Simulation summary

a regular C-C bond near the interface of SiO2 on the polar faces of 4H-SiC (model 4), 1.1 Å into the 4H-SiC from interface 1, the Si face, (0001), of 4H-SiC against SiO2, total charge +1, reaction: among the atoms of C-H-C, a step that breaks C-H and forms C-C and O-H | r2SCAN + harmonic transition-state theory (remark: one path at one site in one model; a more direct path may be much lower; only H's modes are counted; no tunnelling; not checked against measurements) | deuterium kinetic isotope effect (k_H/k_D) on the forward rate constant at 125 °C: 2.8
trivalent germanium defect bonded to three oxygen atoms near the boundary between nitrided GeO2 and (001) germanium, 5.1 Å into the amorphous GeO2 from interface 1, total charge 0, reaction: Ge• + HCl → Ge-Cl + H | r2SCAN + harmonic transition-state theory (remark: one path at one site in one model; the released atom ends up bonded, not free; only H's modes are counted; no tunnelling; not checked against measurements) | deuterium kinetic isotope effect (k_H/k_D) on the forward rate constant at 125 °C: 3.8 | deuterium kinetic isotope effect (k_H/k_D) on the forward rate constant at 400 °C: 2.2 | ratio of reverse rate constants for H and D, k_r(H)/k_r(D), at 125 °C: 3.5 | ratio of reverse rate constants for H and D, k_r(H)/k_r(D), at 400 °C: 2.1